Simulation summary

crystal, symmetry, system, theory, remark, result
Ca2HfS4, I4/mmm, -, PBE0, -, calculated band gap 1.6 eV
Co4HfGa3, Im-3m, -, r2SCAN, -, electronic DOS in a window of about ±0.4 eV centered on the Fermi energy 0.474 states/eV per atom; spin polarization P close to the Fermi level 17.45 %; maximum phonon frequency at Γ (simulation cell) 266.6 cm⁻¹; max. atomic spin moment ms 0.574 μB; ΔE_mix vs. Pm-3m CoGa and Pm-3m CoHf -1.333 meV atom⁻¹
K2YBiS4, P2/m, +2.25% uniaxial strain along [100], GW (G0W0@r2SCAN), -, calculated band gap 3.3 eV
Ta2MoPd, Fm-3m, on the lattice of Hf2MoPd, PBEsol, -, electronic DOS in a window of about ±0.2 eV centered on the Fermi energy 1.076 states/eV per atom; mean Fermi speed 3.397 10⁵ m/s; ħω_p (directional average) 5.391 eV; directionally averaged resistivity–mean free path product 7.040 10⁻¹⁶ Ω m²
Pt6SiGe3, C2/m, -, r2SCAN, -, volume 16 Å3/atom
Mo, Fddd, -, r2SCAN, -, electronic DOS in a window of about ±0.2 eV centered on the Fermi energy 0.691 states/eV per atom; mean Fermi speed 5.209 10⁵ m/s
HfPtAg, I4mm, -, PBEsol, without LO-TO splitting, highest optical phonon frequency at Γ 188 cm⁻¹
Mg2AuSn, P4/mmm, -, HSE06, -, mean Fermi speed 11.43 10⁵ m/s
PdPt3Ag2S6, C2/m, -, MACE-MPA-0 (machine-learned potential), -, maximum phonon frequency at Γ (simulation cell) 330.6 cm⁻¹; ΔE_mix vs. P-3m1 Pd2AgS3 and P-3m1 Pt2AgS3 -8.061 meV atom⁻¹
Li2ZnGeTe4, I-42m, -, PBEsol, -, softest optical mode frequency at q = 0 (negative if unstable) 44.98 cm⁻¹
SrPdNi4, P-6m2, -, optB88-vdW, -, electronic DOS in a window of about ±0.2 eV centered on the Fermi energy 1.204 states/eV per atom; spin polarization P close to the Fermi level -41.67 %; max. atomic spin moment ms 0.458 μB
Ru2CoAl3, P4/mmm, -, PBEsol, -, electronic DOS in a window of about ±0.2 eV centered on the Fermi energy 0.673 states/eV per atom; Hill shear modulus 114.0 GPa; Hill-averaged Young's modulus 289.2 GPa; second-order elastic constant C11 319.1 GPa; second-order elastic constant C12 148.4 GPa; second-order elastic constant C13 150.5 GPa
Hg4STe3, Pmm2, -, Stillinger-Weber (force field), without LO-TO splitting, highest optical phonon frequency at Γ 327 cm⁻¹
Zn5Pb, R32, -, HSE06, -, electronic DOS in a window of about ±0.2 eV centered on the Fermi energy 0.199 states/eV per atom
Pb2Se3S, R-3m, -, PET-OMat-S (machine-learned potential), -, heat of formation 0.0 eV per atom
rock-salt barium monoxide, Fm-3m, -, PET-OMat-S (machine-learned potential), -, volume 22 Å3/atom
Ag6InSb, P-6m2, -, PET-OMat-S (machine-learned potential), -, second-order elastic constant C44 21.28 GPa; isotropic Poisson ratio (VRH) 0.402; vL (polycrystal) 3.128 km/s; polycrystalline transverse sound velocity 1.267 km/s; Debye temperature ΘD from the average sound velocity 158.7 K
Cd3HgZn3S7, R3m, -, DD-RSH-CAM+SOC, -, calculated band gap 2.1 eV
Mg3ZrTi2Pd6, Immm, -, r2SCAN, -, electronic DOS in a window of about ±0.4 eV centered on the Fermi energy 0.724 states/eV per atom; maximum phonon frequency at Γ (simulation cell) 298.1 cm⁻¹; ΔE_mix vs. Fm-3m MgZrPd2 and Fm-3m MgTiPd2 3.786 meV atom⁻¹
Ta2NbAsB2, Amm2, -, LDA, -, electronic DOS in a window of about ±0.2 eV centered on the Fermi energy 0.732 states/eV per atom
Ta2Nb3W, Cmmm, -, r2SCAN, -, average distance between Ta and its 8 nearest neighbours 2.842 Å
Ca4S3Se, P4/mmm, at 0.5 GPa, HSE06, -, volume 24 Å3/atom
YB2, I4/mmm, on the lattice of YC2, HSE03, -, electronic DOS in a window of about ±0.2 eV centered on the Fermi energy 0.405 states/eV per atom; mean Fermi speed 6.670 10⁵ m/s
Ga6P2As3Sb, Pmm2, -, PET-OMAD-S+D3(BJ) (machine-learned potential), -, heat of formation -0.3 eV per atom